Computed values

amorphous ternary oxide containing gallium and zinc in a mole ratio of 1 to 5, Zn atom (bonded to 4 O; 3.45 Å from the defect) at interstitial H (charge +1; as a hydroxyl; nearest metals Zn at 2.4 Å, Zn at 2.5 Å, Zn at 2.6 Å, Zn at 2.8 Å and Zn at 2.8 Å) / HSE06 on r2SCAN geometries (remark: such values missed their lab check; a learned potential made the glass) / quadrupole coupling C_Q of ⁶⁷Zn 36.3 MHz